Simulation summary

Compound & Space group & Functional & Result \\
\hline
Na2CaHfSe4 & P2/m & r2SCAN shifted to the HSE06 gap & n(589 nm) at 41° from c 2.49; refractive index at 589 nm for light polarized along b 2.76; refractive index at 589 nm for light polarized at 23° to a 2.77 \\
C5H4BrCl2CuN & C2/c & r2SCAN+rVV10 shifted to the HSE06 gap & refractive index at 589 nm for light polarized at 9° to a 1.78; refractive index at 589 nm for light polarized along b 1.81; refractive index at 589 nm nearly normal to the ab plane 1.85 \\
rhombohedral potassium hexafluoroosmate(V) (KOsF6) & R-3, No. 148 & r2SCAN shifted to the HSE06 gap & ordinary refractive index at 589 nm 1.61; refractive index along the c axis at 589 nm 1.63 \\
monoclinic BaScBSe4 & P21/m, No. 11 & r2SCAN shifted to the HSE06 gap & n(589 nm) at 37° from c 2.72; refractive index at 589 nm for light polarized at 19° to a 2.89; refractive index at 589 nm for light polarized along b 2.92 \\
rhombohedral PtTi3S8 & R-3m, No. 166 & r2SCAN+rVV10 shifted to the HSE06 gap & ordinary refractive index at 589 nm 2.60; refractive index along the c axis at 589 nm 2.99 \\
Mn3Pa2O8 & C2/m & r2SCAN+U shifted to the HSE06 gap & n(589 nm) at 10° from c 2.26; refractive index at 589 nm for light polarized along b 2.28; RI at 589 nm (almost normal to the bc plane) 2.35 \\
monoclinic KPu(PO4)2 & C2/m, No. 12 & r2SCAN shifted to the HSE06 gap & refractive index at 589 nm for light polarized at 45° to a 1.98; refractive index at 589 nm for light polarized at 50° to a 2.04; RI at 589 nm (vibration direction 33° from b) 2.19 \\
tetragonal Fr2BrCl7 & I4/mmm, No. 139 & r2SCAN+rVV10 shifted to the HSE06 gap & ordinary refractive index at 589 nm 2.59; refractive index along the c axis at 589 nm 2.26 \\
monoclinic NiTcO5 & C2/c, No. 15 & r2SCAN+U shifted to the HSE06 gap & refractive index at 589 nm for light polarized at 9° to a 2.12; refractive index at 589 nm for light polarized along b 2.18; refractive index at 589 nm nearly normal to the ab plane 2.22 \\
tetragonal Ca2AgFeO3Se & P4/nmm, No. 129 & r2SCAN shifted to the HSE06 gap & ordinary refractive index at 589 nm 2.65; refractive index along the c axis at 589 nm 2.66 \\
monoclinic Sr2NiPoO6 & C2/m, No. 12 & r2SCAN+U shifted to the HSE06 gap & refractive index at 589 nm for light polarized at 23° to a 2.51; RI at 589 nm (vibration direction 51° from b) 2.53; n(589 nm) at 44° from c 2.59 \\
C14H8Br2F2O2 & P21/c & r2SCAN+rVV10 shifted to the HSE06 gap & refractive index at 589 nm for light polarized at 3° to a 1.65; refractive index at 589 nm for light polarized along b 1.85; refractive index at 589 nm nearly normal to the ab plane 1.97 \\
Al2SnO(BO3)2 & R32 & r2SCAN shifted to the HSE06 gap & ordinary refractive index at 589 nm 1.76; refractive index along the c axis at 589 nm 1.70 \\
tetragonal SrCa2SbN & P4/mmm, No. 123 & r2SCAN shifted to the HSE06 gap & ordinary refractive index at 589 nm 3.15; refractive index along the c axis at 589 nm 3.20 \\
rhombohedral ZnHfO3 & R-3c, No. 167 & r2SCAN shifted to the HSE06 gap & ordinary refractive index at 589 nm 2.05; refractive index along the c axis at 589 nm 2.02 \\
monoclinic C11H16BrN & P21, No. 4 & r2SCAN+rVV10 shifted to the HSE06 gap & n(589 nm) at 21° from c 1.67; refractive index at 589 nm for light polarized along b 1.72; refractive index at 589 nm for light polarized at 32° to a 1.77 \\